Calculated properties

Task: estimate the Ziman's formula (on r²SCAN's electron-phonon coupling, with PBEsol's spin-orbit correction) result for Re2N (P63/mmc).
Answer: d ln ρe-ph/dT at T = 300 K (r2SCAN, SOC-corrected where applicable) 0.399 % per K

Q: What does Ziman's formula (on r²SCAN's electron-phonon coupling, with PBEsol's spin-orbit correction) give for trigonal Ta₂C (P-31m, #162)?
A: The d ln ρe-ph/dT at T = 300 K (r2SCAN, SOC-corrected where applicable) is 0.388 % per K.

Q: What does Ziman's formula (on r²SCAN's electron-phonon coupling, with PBEsol's spin-orbit correction) give for cubic In₃Yb (Pm-3m, #221)?
A: The d ln ρe-ph/dT at T = 300 K (r2SCAN, SOC-corrected where applicable) is 0.343 % per K.

Q: What does Ziman's formula (on r²SCAN's electron-phonon coupling, with PBEsol's spin-orbit correction) give for tetragonal ThLa₄Sb₅ (I4/m, #87)?
A: The d ln ρe-ph/dT at T = 300 K (r2SCAN, SOC-corrected where applicable) is 0.350 % per K.

Task: estimate the Ziman's formula (on r²SCAN's electron-phonon coupling, with PBEsol's spin-orbit correction) result for rock-salt SnP (Fm-3m, #225).
Answer: d ln ρe-ph/dT at T = 300 K (r2SCAN, SOC-corrected where applicable) 0.373 % per K

Q: What does Ziman's formula (on r²SCAN's electron-phonon coupling, with PBEsol's spin-orbit correction) give for hexagonal SnCuHf (P6₃mc, #186)?
A: The d ln ρe-ph/dT at T = 300 K (r2SCAN, SOC-corrected where applicable) is 0.349 % per K.

Q: What does Ziman's formula (on r²SCAN's electron-phonon coupling, with PBEsol's spin-orbit correction) give for hexagonal Bi₂NiZr₆ (P-62m, #189)?
A: The d ln ρe-ph/dT at T = 300 K (r2SCAN, SOC-corrected where applicable) is 0.355 % per K.

Q: What does Ziman's formula (on r²SCAN's electron-phonon coupling, with PBEsol's spin-orbit correction) give for fcc Ir (spin-orbit: if heavy)?
A: The d ln ρe-ph/dT at T = 300 K (r2SCAN, SOC-corrected where applicable) is 0.361 % per K.

Q: What does Ziman's formula (on r²SCAN's electron-phonon coupling, with PBEsol's spin-orbit correction) give for CaIrSn2 (Cmcm)?
A: The d ln ρe-ph/dT at T = 300 K (r2SCAN, SOC-corrected where applicable) is 0.352 % per K.

Q: What does Ziman's formula (on r²SCAN's electron-phonon coupling, with PBEsol's spin-orbit correction) give for rhombohedral Mo₂TaC₂ (R-3m, #166)?
A: The d ln ρe-ph/dT at T = 300 K (r2SCAN, SOC-corrected where applicable) is 0.391 % per K.

Task: estimate the Ziman's formula (on r²SCAN's electron-phonon coupling, with PBEsol's spin-orbit correction) result for BaPt2SnBi (P21/m).
Answer: d ln ρe-ph/dT at T = 300 K (r2SCAN, SOC-corrected where applicable) 0.341 % per K

Q: What does Ziman's formula (on r²SCAN's electron-phonon coupling, with PBEsol's spin-orbit correction) give for orthorhombic Sc₃Sb₂Se (Immm, #71)?
A: The d ln ρe-ph/dT at T = 300 K (r2SCAN, SOC-corrected where applicable) is 0.367 % per K.